Simulation summary

Calculations on the band of the O-H stretch of OH bonded to Hf (one mode per cell) at the reacting site after the step (O)2Hf(NEtMe)2* + H2O → (O)2Hf(NEtMe)(OH)* + HNEtMe (earlier: Hf(NEtMe)4 binds at O-H and loses NEtMe as HNEtMe, then the grafted group loses NEtMe as HNEtMe to another O-H) on amorphous SiO2 with 4.1 OH per nm² (1.5 nm² cell) with rev-vdW-DF2 (remark: not checked against measurements; one small patch, and a learned potential made the glass; the product may have lower forms) yield an infrared intensity per cell for polarization perpendicular to the surface of 110 km/mol.
Calculations on a Sn atom (in C6H18N3Sn; bonded to 3 N, and to 2 O of the surface) of the adsorbed product of the step Sn(NMe2)4 → Sn(NMe2)3* + NMe2* on pristine (-111) facet of m-HfO2 (coverage 0.76 per nm²) with PBEsol ΔSCF on r²SCAN+rVV10 geometries (remark: not checked against measurements; the product may have lower forms) yield a Sn 3d5/2 core-level binding-energy shift relative to Sn with 4 N neighbours in gaseous TDMASn of 0.54 eV.